Calculated properties

Formula  Case  Method  Remark  Result
silanol-terminated (101) alpha-cristobalite SiO2 with 4.9 Q³ Si-OH sites per nm²  ordered monolayer of the silanetriol C2H8O3Si (O-H* + R-Si(OH)3 → O-Si(OH)2R* + H2O, R = ethyl), 4.9 molecules per nm², 2 per cell  rev-vdW-DF2  the silanes aren't cross-linked  mean number of bonds to the surface 1 per molecule; mean bond length from the molecule's Si to the surface's O 1.69 Å
bare (100)-oriented TiN surface  ordered monolayer of the phosphonic acid C12H11O3P (R-PO(OH)2 → RPO3H* + ½ H2, R = biphenyl-4-yl), 3.2 molecules per nm², 2 per cell  rev-vdW-DF2  -  mean number of bonds to the surface 2 per molecule; mean bond length from the molecule's O to the surface's Ti 2.08 Å
pristine (0001) face of the α polymorph of Al2O3  ordered monolayer of the sulfonic acid C6H6O3S (R-SO3H → RSO3* + H*, R = phenyl, H* on a surface anion), 2.56 molecules per nm², 1 per cell  rev-vdW-DF2  -  mean number of bonds to the surface 1 per molecule; bond length from the molecule's O to the surface's Al 1.81 Å
bare (111)-oriented Cu2O surface  ordered monolayer of C6H6O (R-OH → RO* + H*, R = phenyl, H* on a surface anion), 4.84 molecules per nm², 3 per cell  rev-vdW-DF2  a non-stoichiometric surface may be more stable; not every molecule is bonded to the surface; protons moved, so the layer isn't quite the equation's product; includes a rearrangement of the surface  mean number of bonds to the surface 0.67 per molecule; mean bond length from the molecule's O to the surface's Cu 1.85 Å
bare Ru(0001)  ordered monolayer of the carboxylic acid C13H10O2 (R-COOH → RCOO* + ½ H2, R = biphenyl-4-yl), 3.17 molecules per nm², 1 per cell  rev-vdW-DF2  -  mean number of bonds to the surface 2 per molecule; mean bond length from the molecule's O to the surface's Ru 2.08 Å
bare Mo(110)  ordered monolayer of the carboxylic acid C7H6O2 (R-COOH → RCOO* + ½ H2, R = phenyl), 4.77 molecules per nm², 2 per cell  rev-vdW-DF2  a carboxylate has bent over, and binds through its carbon too  mean number of bonds to the surface 4 per molecule; mean bond length from the molecule's O to the surface's Mo 2.14 Å; mean bond length from the molecule's C to the surface's Mo 2.50 Å
bare W(110) substrate  ordered monolayer of the carboxylic acid C13H10O2 (R-COOH → RCOO* + ½ H2, R = biphenyl-4-yl), 3.54 molecules per nm², 1 per cell  rev-vdW-DF2  a carboxylate has bent over, and binds through its carbon too  mean number of bonds to the surface 6 per molecule; mean bond length from the molecule's O to the surface's W 2.19 Å; mean bond length from the molecule's C to the surface's W 2.46 Å
(001) face of bare monoclinic HfO2  ordered monolayer of the thiol C12H10S (R-SH → RS* + H*, R = biphenyl-4-yl, H* on a surface anion), 3.79 molecules per nm², 2 per cell  rev-vdW-DF2  -  mean number of bonds to the surface 2 per molecule; mean bond length from the molecule's S to the surface's Hf 2.79 Å
bare Au(111)  ordered monolayer of the thiol C7H8S (R-SH → RS* + ½ H2, R = benzyl), 3.43 molecules per nm², 1 per cell  rev-vdW-DF2  without the metal adatoms that real thiolates bind; without the herringbone reconstruction  mean number of bonds to the surface 2 per molecule; mean bond length from the molecule's S to the surface's Au 2.46 Å
bare Ta(110) substrate  ordered monolayer of the phosphonic acid C6H7O3P (R-PO(OH)2 → RPO3H* + ½ H2, R = phenyl), 3.72 molecules per nm², 2 per cell  rev-vdW-DF2  -  mean number of bonds to the surface 3 per molecule; mean bond length from the molecule's O to the surface's Ta 2.25 Å
bare Cu(111) substrate  ordered monolayer of the phosphonic acid C6H2F5O3P (R-PO(OH)2 → RPO3H* + ½ H2, R = pentafluorophenyl), 3.04 molecules per nm², 1 per cell  rev-vdW-DF2  -  mean number of bonds to the surface 3 per molecule; mean bond length from the molecule's O to the surface's Cu 2.18 Å
bare anatase TiO2(101)  ordered monolayer of the thiol C6H6S (R-SH → RS* + H*, R = phenyl, H* on a surface anion), 3.45 molecules per nm², 2 per cell  rev-vdW-DF2  -  mean number of bonds to the surface 1 per molecule; mean bond length from the molecule's S to the surface's Ti 2.42 Å